{"formula": "P_Si–H complex near the SiO2/Si(001) interface (model 3)", "case": "7.7 Å into the Si from interface 1", "xc": "r²SCAN", "remark": "one site in one model; the passivant doesn't stay bonded at the defect; its depth differs with its charge; not checked against measurements", "binding energy Eb (> 0 if bound) with respect to the H interstitial 8.3 Å deep in Si, for EF at the Si VBM [eV]": -0.28}